Computed values

BaCdOS in P63mc, (11-20) surface, 6.3 Å film; r²SCAN+D3(BJ); ionization potential 4.79 eV
Rh2Co3Ru3 in No. 25; r2SCAN meta-GGA; mean nearest-neighbour (NN) distance of cobalt for a coordination number of 12 2.611 Å
AlSnO3 in P-31m, Cd substituting for Al, 1 in 6; DFT-LDA; total spin magnetic moment of the cell 1 μ_B; max. atomic spin moment ms 0.125 μ_B
Pb3Ga3Ge2SbO14 in P321, Sc substituting for Pb, 1 in 6; HSE06 hybrid DFT; calculated widest gap in the density of states around EF 4.053 eV; calculated highest occupied to lowest unoccupied eigenvalue gap 0.000 eV